First-principles data

At the PET-OMat-S (machine-learned potential) level, CsYSe2 (space group P-3m1) shows a Hill-averaged shear modulus G_H of 19.04 GPa, a polycrystalline Young's modulus (Hill) of 48.01 GPa, an elastic stiffness c11 of 61.18 GPa, an elastic stiffness c12 of 20.52 GPa, an elastic stiffness c13 of 15.49 GPa and an elastic stiffness c33 of 76.03 GPa.

At the SCAN level, LiHfNO (space group Pmmn) (remark: doubtful) shows a directional harmonic mean hole mass ⟨1/m_h*⟩⁻¹ of 0.415 m₀.

At the PET-OMAD-S+D3(BJ) (machine-learned potential) level, CdHgZn2Te4 (space group P3m1) shows a ΔE_f of -0.21 eV per atom.

According to DFT (r2SCAN), the Ta-Au compound TaAu2 (space group No. 11) has a cell length a of 4.206 Å, a b-axis length of 4.084 Å, a c of 6.413 Å, a density ρ of 18.35 g/cm^3, a ⟨d_NN⟩ of 2.850 Å and a mean Au–neighbor distance (12 nearest neighbors) of 2.910 Å.

At the DFT-PBEsol level, MgHgTe2 (space group I-42d) (remark: doubtful) shows an average high-frequency dielectric constant of 8.952, an isotropic average of the lattice thermal conductivity tensor at room temperature of 1.155 W/(m K), a κ_L perpendicular to c at room temperature of 1.164 W/(m K), a lattice contribution to the c-axis thermal conductivity at room temperature of 1.136 W/(m K), an orientation-averaged phonon thermal conductivity at room temperature for isotopically pure material of 1.161 W/(m K) and a n_avg (long-wavelength limit, mean over directions) of 2.992.

According to DFT-PBEsol, Cu2Hg2In2Te3S3 (space group No. 1) has a transverse sound velocity v_t of the polycrystalline aggregate of 1.732 km s⁻¹ and a θ_D^el of 194.4 K.

At the DFT-PBEsol level, Ba3Bi4O9 (space group R32) (remark: doubtful) shows a CBM effective mass of 0.38 m₀.

At the DFT-PBEsol level, Mg3BeN2O (space group P4/mmm) shows an atomic volume of 10.3 Å3/atom.

According to PET-OMAD-S (machine-learned potential), the Hf-Rh-Zn compound Hf2RhZn (space group No. 123) (remark: without LO-TO splitting) has an ω_max(Γ) of 166 cm^-1.

At the r2SCAN+SOC level, LaLuScAu3 (space group I4/mmm) shows a theoretical electronic band gap of 0.00 eV.

According to DFT (r2SCAN), rubidium strontium osmium oxide (Rb2SrOsO6) (space group No. 225) (in the K2SrOsO6 lattice) has a lowest ω_opt(Γ) (< 0 if imaginary) of 81.42 cm^-1.

At the GAM level, LuSbO3 (space group No. 160) shows an average high-frequency dielectric constant of 3.904, a n_avg (long-wavelength limit, mean over directions) of 1.976 and a Δn (n_e − n_o) of -0.070.